With LDA, we obtain for a neutral native B interstitial (B<sub>i</sub>) in monoclinic Al<sub>2</sub>As<sub>5</sub>BGa<sub>2</sub> [Cm, no. 8] (30-atom cell, from the pure elements) (remark: doubtful: it includes the strain energy of another functional's geometry) a formation enthalpy of 1.7 eV.
Calculations on a neutral Ti-on-Hf antisite defect (TiHf) (next to 3 S and 3 Se) in trigonal Hf<sub>2</sub>SSe<sub>7</sub>Ti<sub>2</sub> [P3m1, no. 156] (36-atom cell, from the pure elements) with r2SCAN+D3(BJ) yield a formation enthalpy of 0.9 eV.
Calculations on neutral interstitial C (C<sub>i</sub>) in rhombohedral BaBi<sub>3</sub>Pd<sub>2</sub> [R-3m, no. 166] (24-atom cell, from the pure elements) with LDA (remark: doubtful: it includes the strain energy of another functional's geometry) yield a formation enthalpy of 4.9 eV.
Calculations on a neutral Se-on-Cu antisite in Ba4Cu3O6Se [Im-3m] (28-atom cell, from the pure elements) with SevenNet-l3i5 (machine-learned potential) yield a formation enthalpy of 0.3 eV.
Calculations on a neutral Ta-on-Nb antisite defect (TaNb) in tetragonal C<sub>4</sub>NbTa<sub>2</sub>Ti [P4/mmm, no. 123] (32-atom cell, from the pure elements) with vdW-DF-cx (remark: doubtful: it includes the strain energy of another functional's geometry) yield a formation enthalpy of -0.1 eV.
Calculations on a neutral Al-on-Ni antisite in Co2NiAgAl4 [Cmmm] (32-atom cell, from the pure elements) with r2SCAN+rVV10 yield a formation enthalpy of 1.9 eV.
Calculations on a neutral S monovacancy (VS) (site 4 of 4) in monoclinic GeKLaS<sub>4</sub> [P2<sub>1</sub>, no. 4] (28-atom cell, from the pure elements) with r²SCAN yield a formation enthalpy of 2.1 eV.
Calculations on a neutral Ga-on-Y antisite in YScGa [P4/nmm] (24-atom cell, from the pure elements) with HSE (remark: doubtful: it includes the strain energy of another functional's geometry) yield a formation enthalpy of 1.2 eV.
With TM, we obtain for a neutral Hf monovacancy (VHf) (site 6 of 6) in monoclinic C<sub>5</sub>Hf<sub>6</sub>N<sub>2</sub>Ti [Cm, no. 8] (42-atom cell, from the pure elements) (remark: doubtful: it includes the strain energy of another functional's geometry) a formation enthalpy of 7.1 eV.
Calculations on a neutral native O interstitial (O<sub>i</sub>) in rhombohedral O<sub>12</sub>Y<sub>6</sub>Zr [R-3, no. 148] (38-atom cell, from the pure elements) with HSE (remark: doubtful: it includes the strain energy of another functional's geometry) yield a formation enthalpy of 0.2 eV.
Calculations on a neutral Ta monovacancy (VTa) in cubic FeTa [Pm-3m, no. 221] (32-atom cell, Ta-rich) with SOGGA (remark: doubtful: it includes the strain energy of another functional's geometry) yield a formation enthalpy of 3.4 eV.
Calculations on a neutral Se monovacancy (VSe) in a sheet of SSb<sub>2</sub>SeTe (20-atom cell, from the pure elements) with HSE (remark: doubtful: it includes the strain energy of another functional's geometry) yield a formation enthalpy of 1.5 eV.
With PET-MAD-S 1.6 (machine-learned potential), we obtain for a neutral Pt monovacancy (VPt) (site 3 of 5) in tetragonal In<sub>3</sub>Pt<sub>12</sub>Rh [P4/mmm, no. 123] (32-atom cell, from the pure elements) a formation enthalpy of 1.0 eV.
With r²SCAN, we obtain for a neutral Y vacancy (next to 1 Ge, 2 P and 3 Te) in Y8GeP3Te4 [R-3m] (32-atom cell, from the pure elements) (remark: doubtful) a formation enthalpy of 3.4 eV.
Calculations on a neutral C monovacancy (VC) (site 3 of 3) in rhombohedral C<sub>3</sub>Nb<sub>2</sub>TaTi [R3m, no. 160] (28-atom cell, from the pure elements) with r2SCAN+D3(BJ) yield a formation enthalpy of 0.8 eV.
Calculations on a neutral Te monovacancy (VTe) in tetragonal CsRbTe [P4/nmm, no. 129] (24-atom cell, from the pure elements) with r²SCAN yield a formation enthalpy of 4.1 eV.
Calculations on a neutral Al-on-B antisite defect (AlB) in trigonal AlBGa<sub>4</sub>P<sub>6</sub> [P3m1, no. 156] (48-atom cell, from the pure elements) with PBEsol+D3 (remark: doubtful: it includes the strain energy of another functional's geometry) yield a formation enthalpy of -2.1 eV.
With r2SCAN+SOC, we obtain for a neutral Sn-on-Se antisite defect (SnSe) (next to 1 In and 5 Sn) in tetragonal InSe<sub>4</sub>Sn<sub>3</sub> [P4/mmm, no. 123] (32-atom cell, from the pure elements) (remark: doubtful: it includes the strain energy of another functional's geometry) a formation enthalpy of 1.6 eV.
Calculations on a neutral Ni monovacancy (VNi) (site 1 of 5) in tetragonal CrCuNi<sub>14</sub> [P4/mmm, no. 123] (32-atom cell, from the pure elements) with r²SCAN yield a formation enthalpy of 1.7 eV.
Calculations on a neutral Cd monovacancy (VCd) (site 1 of 4) in rhombohedral Cd<sub>4</sub>S<sub>6</sub>SeZn<sub>3</sub> [R3m, no. 160] (42-atom cell, from the pure elements) with PET-OMat-S (machine-learned potential) yield a formation enthalpy of 3.4 eV.
Calculations on a neutral Cd monovacancy (VCd) (site 4 of 4) in trigonal Cd<sub>4</sub>HgS<sub>6</sub>Zn [P3m1, no. 156] (36-atom cell, from the pure elements) with GGA-PBEsol yield a formation enthalpy of 3.7 eV.
With r2SCAN+SOC, we obtain for a neutral Ti monovacancy (VTi) in tetragonal GaRu<sub>3</sub>Ti<sub>2</sub> [P4/mmm, no. 123] (24-atom cell, from the pure elements) a formation enthalpy of 5.3 eV.
Calculations on a neutral O vacancy (site 1 of 3) in BaRuCoO5 [C2/c] (32-atom cell, from the pure elements) with GGA-PBEsol (remark: doubtful) yield a formation enthalpy of 2.7 eV.
With HSE, we obtain for a neutral Si vacancy (site 1 of 3) in SiSn [C2] (30-atom cell, Sn-rich) (remark: doubtful: it includes the strain energy of another functional's geometry) a formation enthalpy of 2.8 eV.